Calculated properties

ruthenium impurity at the asymmetric Σ9 CSL boundary on (111)/(-1-15), tilted about [1-10], in fcc Cu, one solute atom per 1.00 nm² by RPBE (remark: the same calculation in r2SCAN missed its lab check) -> segregation energy from a substitutional site in bulk Cu (negative if bound) (most stable site) -0.07 eV